At the ωB97M-V//ωB97X-D3(BJ) level, the gas-phase formation of AlH3 and SiH3F from AlH2F and SiH4 via ligand exchange shows an Eckart tunneling correction factor for the highest transition state at 100 °C of 1, an Eckart tunneling correction factor for the highest transition state at 200 °C of 1, an Eckart tunneling correction factor for the highest transition state at 300 °C of 1 and an Eckart tunneling correction factor for the highest transition state at 400 °C of 1. According to hybrid DFT (HSE06), N on O's site near the interface of amorphous Al2O3 on amorphous InGaZnO4 (2.6 Å into the amorphous Al2O3 from interface 2, at a site bonded to 2 Al) (remark: one site in one model; its depth differs with its charge) has a net spin magnetic moment in charge state +1 of 0.00 μB, a d_min of the N atom (bond to O, q = +1) of 1.570 Å and an IAO charge of the N atom, charge state +1 of -0.70 e. At the HSEsol level, Ag on Zn's site next to a vacancy of Zn in zinc-blende ZnS (F-43m) (in its lowest form at each charge) (remark: not checked against measurements) shows a lowest principal value of the elastic dipole tensor for q = -1, E_F = E_VBM (positive = expansive) of -5.3 eV, a middle of the three eigenvalues of the elastic dipole P, charge state q = -1, Fermi level pinned at the VBM, P > 0 for expansion of 3.3 eV and a largest principal value of the elastic dipole tensor in charge state -1 with the Fermi level at the VBM (positive for lattice expansion) of 4.2 eV. At the BEEF-vdW on rescaled rev-vdW-DF2 geometries level, one sulfur atom incorporated on the ruthenium sublattice of RuAl at 2.1 Å below the Al/Ru-terminated (110) face (remark: the same calculation in rev-vdW-DF2 missed its lab check on pure metals) shows an E_f(S_Ru) referenced to H2S(g) − H2(g) and solid Ru of 1.18 eV and a segregation energy relative to the equivalent site 4.2 Å below the surface (negative if this site is favored) of -0.43 eV. At the transition-state theory on r2SCAN+rVV10 with PBEsol's prefactor level, a single Au atom adsorbed on the Pt(111) surface at a biaxial tensile strain of 3% (remark: not checked against measurements; the slab's magnetism may be an artefact) shows a site-to-site jump frequency per path along the easiest direction at 25 °C of 4.6e+07 s⁻¹, a site-to-site jump frequency per path along the easiest direction at 100 °C of 3.8e+08 s⁻¹, a site-to-site jump frequency per path along the easiest direction at 250 °C of 4.2e+09 s⁻¹ and a site-to-site jump frequency per path along the easiest direction at 400 °C of 1.6e+10 s⁻¹. At the r2SCAN+rVV10 level, aluminum-site silver (AgAl) in ordered Ga0.5Al0.5Sb (P-4m2) (atomically ordered alloy) (remark: the spin is unsure) shows a no. of unpaired e⁻ (charge -1) of 1, a no. of unpaired e⁻ (charge -2) of 0.0 and an on-site magnetic moment of Ag in the -1 charge state, integrated over the PAW sphere of 0.06 μB. According to r2SCAN+rVV10 on rev-vdW-DF2 geometries, an ordered monolayer of the carboxylic acid C7HF5O2 (R-COOH → RCOO* + ½ H2, R = pentafluorophenyl) on bare Co(0001) surface (grafting density 2.72 molecules/nm², 1 per simulation cell) (remark: not checked against measurements; uncertain by about 0.2 μB) has an adsorption-induced change in the spin magnetic moment of the ferromagnetic slab of 0.7 μB per molecule. According to LAK on r2SCAN geometries, an O atom (bonded to 2 In and 1 Ga; 2.93 Å from the defect) at an O vacancy with one H 2.7 Å away (charge -1; as H on metal; the missing O was bonded to 2 In and 1 Zn; the metals nearest to the vacant site are Zn at 1.7 Å, In at 1.7 Å, In at 2.3 Å, Zn at 3.2 Å and In at 3.3 Å) in reduced-density amorphous InGaZnO4 (ρ = 5.53 g cm⁻³) (remark: such values missed their lab check; a learned potential made the glass; metals trap two of the electrons, and in HSE06 such forms are almost never as stable as charge +1) has an oxygen-17 quadrupolar coupling C_Q of 3.93 MHz.